First-principles data

| Crystal | Case | Theory | Remark | Result |
|---|---|---|---|---|
| SiH4 adsorbed on single-layer MoSe2 without a substrate | molecular adsorbate, areal density 0.66 nm⁻² | HSE06-D3//r²SCAN+rVV10 | not checked against measurements | adsorption energy (negative if bound) -0.31 eV |
| methyl-functionalized amorphous SiO2 (model of SiOCH) with 2.8 Si-CH3/nm² and 1.4 OH/nm² | bis(ethylcyclopentadienyl)ruthenium adsorbed on a full inhibitor layer of methanesulfonic acid (bound by MeSO3H + OH* → CH3SO3* + H2O; 0.7 per nm²), 1.45 nm² surface unit cell | transition-state theory on rev-vdW-DF2//r²SCAN+rVV10 | not checked against measurements; one patch of a glass that a learned potential made; the slab may have a lower form; with estimated vibrations | common logarithm of k_des in s⁻¹ for the molecularly adsorbed species leaving intact at 150 °C 12.5 |
| InGaZnO4 with an amorphous structure | O atom (of a hydroxyl; neighbours Zn at 1.94 Å (which has 4 O), In at 2.09 Å (5 O); H at 0.972 Å; 0.97 Å from the defect) at interstitial H (charge +1; as a hydroxyl; nearest metals In at 2.6 Å, Ga at 2.7 Å, Zn at 2.7 Å, Zn at 2.8 Å and Ga at 3.0 Å) | r²SCAN ΔSCF | a learned potential made the glass; without the cell's charged background, about 0.2 eV higher per unit of positive charge | O 1s core-level binding energy shift relative to the O average in the defect-free film 1.06 eV |
| hydroxylated (-111) face of monoclinic-phase HfO2 bearing 2.3 terminal and 2.3 bridging OH groups per square nanometer | surface O atom (bonded to 2 Hf, and to Ru of the adsorbate; 0.7 Å below the adsorbate-free surface's top heavy atom) beside the adsorbed product of the step O-H* + Ru(EtCp)(dmpd) → O-Ru(EtCp)* + Hdmpd (dmpd = 2,4-dimethylpentadienyl), θ = 0.76 nm⁻² | HSE06 ΔSCF on r²SCAN+rVV10 geometries | its lab check passed, but had no case like this; the product may have lower forms | binding energy E_b of the oxygen 1s level with respect to the vacuum level of the surface without adsorbates (calibrated to one measured line) 534.39 eV; O 1s CLS relative to the substrate component -0.80 eV |